{"formula": "hafnium zirconate", "sg": "Pc", "case": "complex of a Si-on-Hf substitution and a Mg-on-Hf substitution, polar orthorhombic phase, Hf and Zr in alternate (001) planes, charge -2, atom: Si with 4 O at 1.60 to 1.69 Å and 1 Zr at 2.92 Å, part of the defect", "xc": "HSE06 ΔSCF on r2SCAN geometries", "remark": "such values missed their lab check; the frozen core may make Si's shifts 10 to 20% too large", "Si 2p core-level shift with respect to Si_Hf in the 0 charge state [eV]": -0.58}
{"formula": "InAlP2", "sg": "P-4m2", "case": "interstitial Ag", "xc": "r2SCAN with HSE06 band edges", "remark": "a lower state may be missing; less sure for a partly filled d or f shell", "transition level (-1/+1) above Ev [eV]": 2.14, "transition level (-1/+1) below Ec [eV]": 0.12}
{"formula": "α-cristobalite SiO2(101) with a surface NH2 density of 4.9 nm⁻²", "case": "reaction N-H* + WF6 → N-WF5* + HF (first ligand exchange), computational cell spanning 1.63 nm^2", "xc": "r2SCAN+rVV10", "remark": "the surface is metastable, as it has a lower form", "zero-point energy correction to the activation barrier from the adsorbed state [eV]": -0.11, "zero-point energy correction to the transition-state energy relative to the separated reactants [eV]": -0.01, "ZPE contribution to the adsorption energy of the intact reactant [eV]": 0.10, "ZPE correction to the reaction energy from separated reactants to separated products [eV]": -0.12}
{"formula": "Ru(CH2CHCHCH2)(PhEt) adsorbed on Ru(0001) precovered with 7.5 NH per nm²", "case": "1.59 nm² cell, PhEt: ethylbenzene", "xc": "rev-vdW-DF2", "remark": "this method missed its lab check on clean surfaces; an adsorbate's ring lies on the surface, and has nearly left its metal; the layer has a lower arrangement that the search missed", "energy of adsorption (negative = exothermic) [eV]": -1.59}
{"formula": "amorphous indium gallium zinc oxide with an atomic ratio of In:Ga:Zn = 5:1:6", "case": "O atom (bonded to 3 In; 2.91 Å from the defect) at an O vacancy (charge +2; the missing O was bonded to 2 In and 2 Zn; nearest metals Zn at 2.1 Å, In at 2.2 Å, In at 2.6 Å, Zn at 2.8 Å and Zn at 3.1 Å)", "xc": "LAK on r2SCAN geometries", "remark": "such values missed their lab check; a learned potential made the glass", "electric quadrupole coupling constant C_Q of the O-17 nucleus [MHz]": 5.12}
{"formula": "zinc-blende gallium monophosphide", "case": "Re-on-Ga substitution, μ_tot(q = +1) = 1 μB, μ_tot(q = 0) = 0 μB", "xc": "DD-r2SCAN", "generalized coordinate change ΔQ, charge states +1/0 [amu^½ Å]": 0.98, "largest single-atom relaxation between charge states +1 and 0 [angstrom]": 0.04}
{"formula": "amorphous In-Zn oxide (In:Zn = 5:1)", "case": "Zn atom (bonded to 4 O; 3.17 Å from the defect) at an O vacancy (charge +2; the missing O was bonded to 4 In; nearest metals In at 2.0 Å, In at 2.5 Å, In at 2.9 Å, In at 3.0 Å and Zn at 3.2 Å)", "xc": "HSE06 on r2SCAN geometries", "remark": "such values missed their lab check; a learned potential made the glass; includes a lasting rearrangement of the glass", "⁶⁷Zn quadrupole coupling C_Q (eQV_zz/h) [MHz]": 19.6}
{"formula": "a-InGaO (In:Ga = 1:1)", "case": "O atom (bonded to 2 In and 1 Ga; 2.83 Å from the defect) at an O vacancy with one H 2.6 Å away (charge -1; as H on metal; the missing O was bonded to 2 In and 1 Ga; the metals nearest to the vacant site are Ga at 1.6 Å, In at 1.9 Å, In at 2.0 Å, Ga at 3.6 Å and In at 3.7 Å)", "xc": "HSE06 on r2SCAN geometries", "remark": "such values missed their lab check; a learned potential made the glass; metals trap two of the electrons, and in HSE06 such forms are almost never as stable as charge +1", "electric quadrupole coupling constant C_Q of the O-17 nucleus [MHz]": 5.30}
{"formula": "Y3Al5O12 garnet", "case": "Nb-on-Y substitution", "xc": "DD-RSH-CAM", "highest stable charge state [e]": 2}
{"formula": "T-phase (P42/nmc) Hf0.5Zr0.5O2 (101) film with 6 layers of metal ions and vacuum on both sides", "case": "Miller indices for a 3.6 × 3.6 × 5.2 Å cell, alternating Hf and Zr planes, unpassivated, 1 Be_Hf + 1 V_O per 45 Å² cell, dopants in the subsurface cation layer", "xc": "r2SCAN on r2SCAN+rVV10 geometries", "remark": "the same calculation in r2SCAN+rVV10 missed its lab check; the doped film is only metastable; the doped film is only metastable with the dopants in the middle; includes a rearrangement of a face with the dopants in the middle", "E(Be at site) − E(Be at mid-film), negative if favorable [eV per Be]": -0.922}
{"formula": "oxygen interstitial near the heterointerface of an amorphous Al2O3 film on amorphous InGa3Zn2O8", "case": "3.6 Å from interface 1 in a-Al2O3, coordinated by 1 Al and 1 O in the +1 charge state and by 4 Al in the -2 charge state", "xc": "TASK", "remark": "one site in one model; shallow levels aren't counted", "lowest-formation-energy charge state with the Fermi level at the valence band edge of amorphous InGa3Zn2O8 [e]": 0.00, "q at EF = E_CBM of amorphous InGa3Zn2O8 [e]": -2}
{"formula": "bare MgO(100)", "case": "ligand transfer O* + Hacnac → O-H* + acnac* (acnac = 4-iminopent-2-en-2-olate), which hands acnac to a top Mg atom (originally bonded to 5 O), 1.41 nm² cell", "xc": "r2SCAN+rVV10", "N-Mg separation at the saddle point (bond formed in the reaction) [angstrom]": 3.17, "H-O separation at the saddle point (bond formed in the reaction) [angstrom]": 1.22, "r(H-N) at the TS, bond broken [angstrom]": 1.32, "minimum possible magnitude of the TS imaginary frequency [cm-1]": 970}
{"formula": "amorphous InGaZnO4 slab bearing 6.9 OH per square nanometer of surface", "case": "band of the O-H stretch of OH bonded to Ga (one mode per cell) at the reacting site before the step O-H* + O-SiH3* → (O)2SiH2* + H2 (earlier: SiH3(NiPr2) binds at O-H and loses NiPr2 as HNiPr2), slab model with a cell area of 1.2 nm²", "xc": "rev-vdW-DF2", "remark": "one small patch, and a learned potential made the glass", "average length of the stretching bonds [angstrom]": 0.973}
{"formula": "the gas-phase ligand exchange InCl3 + BBr3 → InBrCl2 + BBr2Cl", "xc": "CCSD(T)//ωB97X-D3(BJ)", "remark": "not checked against measurements", "heat of reaction ΔH at 298 K [kJ/mol]": -27.8}
{"formula": "a-InZnO (In:Zn = 1:3)", "case": "H atom (of a hydroxyl; nearest O at 0.968 and 2.50 Å; its O has Zn at 2.00 Å (which has 4 O), Zn at 2.01 Å (4 O), Zn at 2.07 Å (5 O)) at an O vacancy holding two H (charge +2; as one H on metal and a hydroxyl; the missing O was bonded to 3 In and 1 Zn; nearest metals Zn at 1.7 Å, In at 2.0 Å, In at 2.6 Å, In at 3.0 Å and In at 3.6 Å)", "xc": "HSE06 on r2SCAN geometries", "remark": "such values missed their lab check, which had only other elements; a learned potential made the glass", "²H NMR quadrupolar coupling parameter C_Q [MHz]": 0.297, "asymmetry parameter of the nuclear quadrupole interaction": 0.01}
{"formula": "gas-phase reaction MoOCl4 + SiCl(OSiH3)3 → Mo(OSi(OSiH3)3)Cl5", "case": "second reactant: a molecular model of a chloride; surface modeled: silica", "xc": "transition-state theory with Eckart tunneling on ωB97M-V//ωB97X-D3(BJ)", "remark": "not checked against measurements", "log10 of the reaction efficiency k/k_coll at 100 °C in the high-pressure limit": -24.9, "log10 of the reaction efficiency k/k_coll at 200 °C in the high-pressure limit": -21.2, "log10 of the reaction efficiency k/k_coll at 300 °C in the high-pressure limit": -18.8, "log10 of the reaction efficiency k/k_coll at 400 °C in the high-pressure limit": -17.0}
{"formula": "gaseous SO(OH)", "case": "name: hydroxooxosulfur", "xc": "G0W0@ωB97X-D3(BJ)//ωB97X-D3(BJ)", "remark": "not checked against measurements", "binding energy of occupied level 1, counted from the highest, with levels of like energy grouped [eV]": 9.2, "binding energy of occupied level 2, counted from the highest, with levels of like energy grouped [eV]": 12.0, "binding energy of occupied level 3, counted from the highest, with levels of like energy grouped [eV]": 12.5, "binding energy of occupied level 4, counted from the highest, with levels of like energy grouped [eV]": 13.7, "binding energy of occupied level 5, counted from the highest, with levels of like energy grouped [eV]": 14.1, "binding energy of occupied level 6, counted from the highest, with levels of like energy grouped [eV]": 14.7}
{"formula": "extra Ir atom in borophosphosilicate glass with 3 B and 2 P per 14 Si", "case": "lowest-energy site per supercell, averaged over supercells", "xc": "r2SCAN", "remark": "not checked against measurements; the glass is a bond-switching model; inside a band", "triple donor level (+2/+3) above Ev [eV]": -0.39}
{"formula": "Ge", "sg": "Fd-3m", "case": "ordered alloy with Sb on 1 of 16 Ge sites, neutral Ge15Sb cell of symmetry R3m, in tension along [111], other stresses relaxed", "xc": "r2SCAN", "relative change in volume ΔV/V0 under 1% tensile strain [%]": 0.4, "relative change in volume ΔV/V0 under 2.5% tensile strain [%]": 1.3, "relative change in volume ΔV/V0 under 5% tensile strain [%]": 2.9, "relative change in volume ΔV/V0 under 7.5% tensile strain [%]": 4.7, "relative change in volume ΔV/V0 under 10% tensile strain [%]": 6.5, "relative change in volume ΔV/V0 under 12.5% tensile strain [%]": 8.5}
{"formula": "the gas-phase dissociation WHEt5⁺ (rearranged) → WEt5 + H⁺", "xc": "ωB97M-V//ωB97X-D3(BJ)", "remark": "not checked against measurements", "energy of dissociation at 0 K [eV]": 10.07}
{"formula": "the gas-phase ion-pair formation e⁻ + TaCl4(Me-amd) → TaCl3(Me-amd)⁺ + Cl⁻ + e⁻", "case": "Me-amd: N,N'-dimethylacetamidinato", "xc": "B2GP-PLYP-D3(BJ)//ωB97X-D3(BJ)", "remark": "not checked against measurements", "thermodynamic threshold (T = 0 K) [eV]": 6.33}
{"formula": "the reaction Zr(cyclo[C(CH3)CHCCHCH])* → Zr* + cyclo[C(CH3)CHCCHCH]* on Al-terminated D023-ZrAl3(110)", "xc": "optB88-vdW//rev-vdW-DF2", "remark": "the same calculation in rev-vdW-DF2 missed its lab check", "activation energy (Ea) relative to the adsorbed reactant state [eV]": 2.30}
{"formula": "wurtzite gallium mononitride", "case": "complex of Li at an interstitial site and a Sc-on-Ga substitution, charge +1, atom: Sc with 4 N at 2.05 to 2.08 Å, part of the defect", "xc": "PBEsol ΔSCF on r2SCAN geometries", "remark": "such values missed their lab check, which had only other elements", "Sc 2p core-level shift with respect to Sc_Ga in the 0 charge state [eV]": 0.43}
{"formula": "monolayer of SnS-type SnSiSe2 whose upper sublayer holds Si and Se and whose lower sublayer holds Sn and Se", "case": "without the polar distortion, at its own equilibrium lattice", "xc": "r2SCAN", "remark": "not checked against measurements; the gap closes away from the polar form, so it's sensitive to the k-mesh", "energy relative to the polar phase [meV per 4-atom cell]": 277.25}